Computed values

## zinc blende GaAs (#216), tin–vacancy defect pair (Sn(Ga)–V(Ga)), charge -1, spin 1/2, about C1 symmetry, nucleus: As with 3 Ga at 2.42 to 2.45 Å, 3.65 Å from the atom with the most spin
HSE06 results
remark: probably depends on the cell's size; sensitive to the k-mesh
⁷⁵As nuclear quadrupole coupling constant: -48.2 MHz
asymmetry parameter η: 0.16
spin-up minus spin-down electron count in the atom's Voronoi cell: 0.054 electrons
spin-up minus spin-down s occupation in the atom's PAW sphere: 0.005 electrons
integrated p spin density inside the atomic PAW sphere: 0.027 electrons
d-projected spin magnetization within the atom's PAW sphere: 0.001 electrons